Calculated properties

Ga4AlSb5 [Cm], +1.6% biaxial strain in the (11-20) plane | LDA | energy relative to the unstrained cell: 5.298 meV/atom | mean in-plane stress, positive in tension: 1.842 GPa
Hg2SO4 [P2/c], +2.4% biaxial strain in the (001) plane, other dimensions held | rev-vdW-DF2 | energy relative to the unstrained cell: 5.160 meV/atom | mean in-plane stress, positive in tension: 2.325 GPa
Sn2SiGe2 [R3m, no. 160], (0001) in-plane biaxial strain of -2.4% | GFN1-xTB (tight binding) | energy relative to the unstrained cell: 8.614 meV/atom | mean in-plane stress, positive in tension: -2.089 GPa
BaCu2S2 [I4/mmm, no. 139], +5.4% shear deformation between [001] and [100] | MACE-MPA-0 (machine-learned potential) | energy relative to the unstrained cell: 3.533 meV/atom | shear stress: 1.056 GPa
trirutile-type MgBi2O6, +2% equibiaxial strain in (001), other strain components zero | PBEsol | energy relative to the unstrained cell: 7.538 meV/atom | mean in-plane stress, positive in tension: 4.918 GPa
Hg5Se4Te [P3m1, no. 156], uniaxial strain ε = -1% along [0001] | Stillinger-Weber (force field) | energy relative to the unstrained cell: 0.510 meV/atom | uniaxial stress, positive in tension: -0.553 GPa
MnAl [P4/mmm], -2.25% uniaxial strain along [001], other dimensions held | MACE-MPA-0 (machine-learned potential) | energy relative to the unstrained cell: 4.159 meV/atom | uniaxial stress, positive in tension: -4.336 GPa
β-quartz silica, uniaxial strain ε = -0.8% along [0001] | optB88-vdW | energy relative to the unstrained cell: 0.230 meV/atom | uniaxial stress, positive in tension: -0.733 GPa